DFT (PBEsol) gives CsCl-type InPd a DOS within ~0.4 eV of E$_F$ of 0.350 states/eV per atom. DFT (PBEsol) gives TmH$_3$ in P6$_3$/mmc a DOS within ~0.4 eV of E$_F$ of 1.415 states/eV per atom, an electron spin polarization in an energy window around E$_F$ of -94.78 % and a largest local magnetic moment (spin contribution) of 1.658 μB. DFT (PBEsol) predicts that the $\mathrm{V_{Co}}^{×}$ defect (11-fold site) in Pd$_2$Co$_2$Ti$_3$As$_4$ in Pm (33-atom simulation cell) has a DOS within ~0.4 eV of E$_F$ of 0.609 states/eV per atom. r²SCAN+rVV10 predicts that HfTe$_3$ in P2$_1$/m has a DOS within ~0.4 eV of E$_F$ of 0.277 states/eV per atom. r2SCAN meta-GGA predicts that ZnPt$_2$Y in P4/mmm has a DOS within ~0.4 eV of E$_F$ of 0.233 states/eV per atom. HSE06 hybrid DFT gives the $\mathrm{As_{Si}}$ defect (next to 4 Mo, 1 Si and 4 Ti) in Mo$_3$Ti$_2$Si$_4$ in P2$_1$/c (sublattice concentration 1/16) a DOS within ~0.4 eV of E$_F$ of 0.501 states/eV per atom. optB86b-vdW gives Co$_5$Rh$_3$Ru$_2$ in P3m1 a DOS within ~0.4 eV of E$_F$ of 1.254 states/eV per atom, an electron spin polarization in an energy window around E$_F$ of -11.31 % and a largest local magnetic moment (spin contribution) of 1.733 μB. r²SCAN+SOC gives the $\mathrm{Ga_{Si}}$ defect (site 1 of 2) in Zr$_2$Si in P31m (sublattice concentration 1/9) a DOS within ~0.4 eV of E$_F$ of 0.780 states/eV per atom. AM05 gives ScY$_2$La$_3$Te$_6$ in C2/m a DOS within ~0.4 eV of E$_F$ of 0.677 states/eV per atom. vdW-DF3-opt1 predicts that GaZnTi$_2$ in P4/mmm has a DOS within ~0.4 eV of E$_F$ of 0.866 states/eV per atom. r2SCAN meta-GGA predicts that MnCr$_3$Ta$_2$ in Cmmm has a DOS within ~0.4 eV of E$_F$ of 0.739 states/eV per atom. r2SCAN meta-GGA gives Pt$_2$LaSrP$_2$ in P6$_3$/mmc a DOS within ~0.4 eV of E$_F$ of 0.307 states/eV per atom. TASK gives a neutral C-on-Si antisite (site 2 of 3) in Hf2WSi3C6 in P3m1 (36-atom cell) a DOS within ~0.4 eV of E$_F$ of 0.166 states/eV per atom. r²SCAN+SOC predicts that the $\mathrm{Nb_{Rh}}^{×}$ defect in Co$_2$RhNb in P4/mmm (32-atom simulation cell) has a DOS within ~0.4 eV of E$_F$ of 0.801 states/eV per atom. LDA+U predicts that a neutral O vacancy in Cu6InO8Cl in Fm-3m (32-atom cell) has a DOS within ~0.4 eV of E$_F$ of 0.460 states/eV per atom. r2SCAN meta-GGA gives AlTa$_5$Si$_2$ in Fmmm a DOS within ~0.4 eV of E$_F$ of 0.258 states/eV per atom. r2SCAN meta-GGA gives Os$_4$NdP$_{12}$ skutterudite a DOS within ~0.4 eV of E$_F$ of 0.419 states/eV per atom, an electron spin polarization in an energy window around E$_F$ of -0.99 % and a largest local magnetic moment (spin contribution) of 2.810 μB. DFT (PBEsol) gives the $\mathrm{Ba_{La}}$ defect in AlGa$_4$Pt$_3$La$_2$ in P$\bar{4}$m2 (sublattice concentration 1/8) a DOS within ~0.4 eV of E$_F$ of 0.567 states/eV per atom. optB86b-vdW predicts that BiPdTi$_6$ in Pm$\bar{3}$ has a DOS within ~0.4 eV of E$_F$ of 1.178 states/eV per atom. HISS predicts that the $\mathrm{V_{Mo}}^{×}$ defect in ordered W$_{2.5}$Mo$_{0.5}$Al in P$\bar{4}$m2 (32-atom simulation cell) has a DOS within ~0.4 eV of E$_F$ of 0.340 states/eV per atom. r²SCAN+rVV10 predicts that the $\mathrm{V_{Sn}}^{×}$ defect in Sn$_2$Ni in Fm$\bar{3}$m (24-atom simulation cell) (remark: doubtful) has a DOS within ~0.4 eV of E$_F$ of 0.404 states/eV per atom. SG4 gives In$_2$Ag$_7$Au$_3$ in P3m1 a DOS within ~0.4 eV of E$_F$ of 0.326 states/eV per atom. r²SCAN+SOC gives Ga$_3$Ti$_7$Hf$_3$Sb$_3$ in P$\bar{6}$2m a DOS within ~0.4 eV of E$_F$ of 0.688 states/eV per atom. HSE06 hybrid DFT gives Al$_3$MgPd$_4$ in Im$\bar{3}$m a DOS within ~0.4 eV of E$_F$ of 0.287 states/eV per atom. optB86b-vdW gives Al substituting for Co (site 2 of 4) in Co3Cu in P-6m2 (16.7% Al) a DOS within ~0.4 eV of E$_F$ of 1.044 states/eV per atom and a largest local magnetic moment (spin contribution) of 1.527 μB. HSE06 hybrid DFT gives the $\mathrm{V_{Zr}}^{×}$ defect (17-fold site) in Sn$_3$Zr$_5$N in P6$_3$/mcm (36-atom simulation cell) a DOS within ~0.4 eV of E$_F$ of 0.442 states/eV per atom. optB88-vdW gives L12 TiPt3 in Pm-3m a DOS within ~0.4 eV of E$_F$ of 0.801 states/eV per atom. DFT (PBEsol) gives the $\mathrm{S_{N}}$ defect (next to 5 Hf and 1 Zr) in ZrHf$_5$C$_3$N$_3$ in Amm2 (dopant: S, 8.33%) a DOS within ~0.4 eV of E$_F$ of 0.225 states/eV per atom. DFT (PBEsol) gives the $\mathrm{Cu_{Pt}}$ defect (site 2 of 2) in NiPt$_3$Fe$_4$ in P4/mmm (dopant: Cu, 8.33%) a DOS within ~0.4 eV of E$_F$ of 0.820 states/eV per atom, an electron spin polarization in an energy window around E$_F$ of -40.77 %, a total spin magnetic moment of the cell of 50.97 μB and a largest local magnetic moment (spin contribution) of 2.841 μB. mBEEF predicts that Hg$_2$CdMgTe$_4$ in P4mm has a DOS within ~0.4 eV of E$_F$ of 0.419 states/eV per atom. DFT (PBEsol) predicts that the $\mathrm{V_{K}}^{×}$ defect in elpasolite NiKRb$_2$F$_6$ (40-atom simulation cell) has a DOS within ~0.4 eV of E$_F$ of 0.241 states/eV per atom, an electron spin polarization in an energy window around E$_F$ of 90.39 %, a total spin magnetic moment of the cell of 3 μB and a largest local magnetic moment (spin contribution) of 0.613 μB. DFT (PBEsol) gives a neutral Mn-on-Mg antisite (next to 12 Mg) in Mg14MnGa in P-6m2 (48-atom cell) a DOS within ~0.4 eV of E$_F$ of 0.481 states/eV per atom, an electron spin polarization in an energy window around E$_F$ of -27.57 %, a total spin magnetic moment of the cell of 14.22 μB and a largest local magnetic moment (spin contribution) of 3.848 μB.